Relaxed structures from a DFT study of Hf on Al's site next to Si on Al's site in LaAlO3 (R-3c)

They can include metastable forms, forms that only their symmetry keeps from distorting, and reference structures, such as a clean host or a free molecule. Many lattices were held, and may come from another functional. Learned potentials proposed many of the starting structures, and made any amorphous part.

A supercell with the defect (30 Al, 1 Hf, 32 La, 96 O and 1 Si atoms, charge +2), relaxed in r2SCAN:
160
Lattice="0 0 -13.1112 0 -12.3987 4.3704 -10.7376 6.1994 4.3704" pbc="T T T"
O -0.159 -4.627 -9.853
O -3.893 -2.431 -9.875
O -1.333 -2.149 -9.877
O -2.867 -0.079 -9.864
La -2.688 -4.674 -9.821
Al -8.048 1.542 -8.737
Al -2.685 1.551 -8.734
O -1.41 -8.677 -7.682
O -4.1 -4.025 -7.69
O -1.424 -3.743 -7.672
O -6.773 0.604 -7.683
O -1.416 0.628 -7.674
O -4.09 0.893 -7.655
O -2.523 -6.215 -7.625
La 0 -6.195 -7.631
O -5.18 -1.569 -7.643
La -2.688 -1.555 -7.623
O -7.86 3.05 -7.602
La -5.359 3.093 -7.637
O -9.434 5.16 -7.607
Al -2.685 -4.647 -6.561
Al -5.368 -0.005 -6.56
Al -0.005 -0.002 -6.558
Al -8.029 4.62 -6.53
O -1.285 -10.226 -5.473
O -3.953 -9.968 -5.464
O -5.504 -7.748 -5.478
La -2.694 -7.74 -5.454
O -0.194 -7.732 -5.469
O -3.941 -5.546 -5.456
O -6.605 -5.275 -5.468
O -1.262 -5.26 -5.45
O -8.22 -3.099 -5.456
La -5.365 -3.096 -5.47
O -2.865 -3.079 -5.505
La -10.731 -3.002 -5.491
O -6.644 -0.908 -5.475
O -1.272 -0.896 -5.465
La -8.047 1.539 -5.451
O -5.544 1.56 -5.489
La -2.693 1.555 -5.465
O -9.342 -0.646 -5.448
O -3.96 -0.624 -5.44
O -9.324 3.734 -5.432
Al -5.363 -6.199 -4.372
Al -0.001 -6.201 -4.369
Al -2.688 -1.557 -4.378
Al -8.054 -1.543 -4.366
Al -10.733 3.088 -4.359
Al -5.371 3.098 -4.37
La 0 -0.001 -3.371
O -2.527 -9.305 -3.276
La 0 -9.289 -3.267
O -4.103 -7.114 -3.284
O -6.792 -6.855 -3.291
O -1.422 -6.837 -3.276
O -5.229 -4.658 -3.258
La -2.692 -4.666 -3.291
O -1.424 -2.515 -3.335
O -6.772 -2.448 -3.279
O -9.459 -2.165 -3.252
O -4.095 -2.209 -3.271
O -7.885 0.006 -3.281
La -5.382 -0.002 -3.288
O -9.482 2.177 -3.27
O -4.125 2.155 -3.297
O -6.793 2.463 -3.278
O -10.604 4.645 -3.287
La -8.048 4.646 -3.27
O -10.511 -4.591 -3.181
La -7.965 -4.611 -3.25
O -2.513 -0.025 -3.25
Al -2.685 -7.751 -2.186
Al -10.731 -3.065 -2.154
Al -5.368 -3.102 -2.18
Al -0.013 -3.137 -2.209
Al -8.054 1.549 -2.184
O -0.25 -1.621 -1.172
O -0.159 -10.846 -1.108
O -3.948 -8.665 -1.093
O -6.629 -8.365 -1.065
O -1.257 -8.378 -1.099
O -8.225 -6.179 -1.116
La -5.365 -6.206 -1.088
O -2.854 -6.208 -1.089
La 0 -6.212 -1.104
O -6.644 -3.991 -1.094
O -1.29 -4.025 -1.091
O -3.959 -3.744 -1.07
La -2.773 -1.591 -1.147
La -8.048 -1.539 -1.084
O -5.491 -1.548 -1.082
O -9.317 0.634 -1.091
O -3.948 0.64 -1.064
O -6.635 0.91 -1.087
La -10.734 3.092 -1.094
O -8.212 3.102 -1.096
La -5.387 3.11 -1.108
La -10.72 -6.187 -0.992
O -9.323 -3.693 -1.03
Al -0.007 -9.297 -0.004
Al -2.693 -4.665 -0.006
Al -8.052 -4.644 0.008
Al -5.377 0.003 -0.001
Hf -0.01 -0.007 0.009
Al -8.051 4.649 -0.005
O -1.445 -9.933 1.06
O -5.188 -7.758 1.109
La -2.689 -7.743 1.082
O -6.775 -5.572 1.067
O -1.412 -5.526 1.09
O -9.471 -5.311 1.092
O -4.087 -5.284 1.105
O -7.878 -3.122 1.134
La -5.392 -3.119 1.096
O -2.536 -3.029 1.145
O -9.467 -0.936 1.076
O -6.774 -0.658 1.087
O -10.556 1.524 1.113
La -8.051 1.541 1.085
O -5.222 1.527 1.111
O -6.779 3.736 1.084
O -9.467 4.008 1.1
O -4.069 -0.958 1.154
O -1.562 -0.68 1.187
Al -2.718 -10.823 2.163
Al -5.368 -6.195 2.184
Al -0.005 -6.197 2.188
Al -8.049 -1.553 2.189
Si -2.72 -1.56 2.21
Al -5.37 3.094 2.185
O -2.888 -9.255 3.238
La -7.975 4.596 3.247
O -1.327 -11.369 3.26
O -6.643 -7.103 3.261
O -1.284 -7.079 3.273
O -9.335 -6.842 3.284
O -3.969 -6.806 3.313
La -8.052 -4.649 3.276
O -5.535 -4.616 3.251
O -9.313 -2.449 3.293
O -6.616 -2.163 3.294
O -8.212 0.017 3.251
La -5.398 0.007 3.293
O -6.647 2.218 3.277
O -9.331 2.479 3.314
Al -2.694 -7.742 4.367
Al -5.377 -3.098 4.374
O -7.869 -6.199 5.443
La -2.764 -10.77 5.481
O -4.09 -8.424 5.467
La -5.361 -6.201 5.457
O -9.485 -4.02 5.461
O -6.789 -3.728 5.458
O -10.598 -1.556 5.48
La -8.056 -1.546 5.46
O -9.462 0.88 5.466
La -10.73 2.994 5.484
Al -8.022 -4.641 6.533
O -9.228 -5.573 7.599
